Computed values

r2SCAN meta-GGA run on YGe3N3 in P1 finished: calculated least direct gap = 0.71 eV
r2SCAN+U run on trigonal Cr3O8 in P-3, no. 147 finished: density = 3.09 g/cm³, energy above competing phases = 78 meV/atom